Computed values

Formula  Space group  Functional  Site magnetic moment (max.) [μ_B]  μ_0M_s [T]  Magnetic energy difference ΔE = E_other − EFM (lowest-energy other order) [meV per magnetic atom]
monoclinic Mg2MnNb2O8  C2/c, No. 15  r2SCAN+U  4.20  0.00  -2
orthorhombic Cs3MoO4  Pnma, No. 62  r2SCAN+U  0.41  0.00  -1